According to MACE-MPA-0 (machine-learned potential), monoclinic Ti12Fe3Co (C2/m, No. 12) has a heat of formation of -0.19 eV/atom.
At the r²SCAN level, hexagonal Ba4IrCuZn2 (P-6m2, No. 187) shows a heat of formation of -0.22 eV/atom.
At the r²SCAN level, tetragonal LuCu2O4 (I4_1/a, No. 88) shows a heat of formation of -1.91 eV/atom.
According to DFT-LDA, monoclinic Hf6C3O2 (C2/m, No. 12) (remark: doubtful: it includes the strain energy of another functional's geometry) has a heat of formation of -1.74 eV/atom.
According to DFT-LDA, monoclinic MgGa5 (C2/m, No. 12) (remark: doubtful: it includes the strain energy of another functional's geometry) has a heat of formation of -0.05 eV/atom.
At the PET-OMat-S (machine-learned potential) level, orthorhombic HfNbAg2Ge4 (Imma, No. 74) shows a heat of formation of -0.20 eV/atom.
At the r²SCAN level, rhombohedral FeGa (R-3m, No. 166) shows a heat of formation of -0.11 eV/atom.
At the r²SCAN level, orthorhombic LaIrIn4 (Pmma, No. 51) shows a heat of formation of -0.54 eV/atom.